formula & system & method & remark & integrated s spin density within the atom's PAW sphere [electrons] & p-orbital spin population in the atom's PAW sphere [electrons] & d spin density integrated over the atom's PAW sphere [electrons] \\
\hline
a-InGaZnO4 at a low density of 5.53 g/cm³ & Zn atom (neighbours O at 1.93, 1.95 and 1.95 Å; nearest metal Ga at 2.70 Å; 2.26 Å from the defect) at an O vacancy (charge +1; the missing O was bonded to 2 Ga and 3 Zn; nearest metals Ga at 1.6 Å, Zn at 2.3 Å, Zn at 2.4 Å, Ga at 2.4 Å and Zn at 2.4 Å) & HSE06 on r2SCAN geometries & a learned potential made the glass; this form is never the stable one in HSE06 & 0.002 & 0.006 & 0.013 \\